Sc3Ta3AlGaN2 [No. 38]
functional: PBEsol
average bond length from Ga to its 8 closest atoms: 2.727 angstrom